| Crystal | System | Method | Remark | Initial-state gallium 1s core-electron binding energy minus its mean value in the film without defects [eV] | Ga 1s BE shift (initial state only, same atom, defective minus pristine) [eV] |
|---|---|---|---|---|---|
| amorphous InGaZnO$_{4}$ (a-InGaZnO$_{4}$) | Ga atom (bonded to 4 O; 3.07 Å from the defect) at an O vacancy holding one H (charge +1; as H on metal; the missing O was bonded to 1 In, 1 Ga and 2 Zn; nearest metals Ga at 2.0 Å, Zn at 2.2 Å, Zn at 2.4 Å, In at 3.0 Å and Ga at 3.1 Å) | r²SCAN | not checked against measurements; a learned potential made the glass; without the cell's charged background, about 0.2 eV higher per unit of positive charge; with the core hole its sign may differ | 0.20 | 0.20 |